Cs5Ta2Nb3O10F10 (space group Pc, #7) was studied in r²SCAN, where its V/N equals 17 Å³ per atom.
Within r²SCAN, the (11-20) surface of Cd4Te3S (space group P3m1) is found to have a γ_surf of 0.2 J/m².
the (100) NbV2O7 surface (space group Pa-3, #205) was studied in r²SCAN, where its γ_surf equals 0.6 J/m².
Within r²SCAN, RbB2PO6 (space group I4_1/acd, #142) is found to have a theoretical density of 3.33 g/cm^3, an E_compound − E_competing phases of 19 meV per atom and a cohesive energy (E_coh) of 5.86 eV atom⁻¹.
the (201) AgTaSi2O7 surface (space group P4bm, #100) was studied in r²SCAN (remark: may be polar), where its γ_surf equals 1.4 J/m².
C54 titanium disilicide (space group Fddd, #70) (spin-orbit: if heavy) was studied in linear response in r²SCAN, where its electron-phonon coupling constant λ equals 0.30.
ScGa7N8 (space group Cm) was studied in r²SCANh, where its calculated energy gap equals 3.3 eV.
Within HSE06, calcite-type iron(III) borate (space group R-3c, #167) (wavelength: 193) is found to have a n(193 nm, HSE06) of 1.63 and a Δn at 193 nm (HSE06 bands) of 0.121.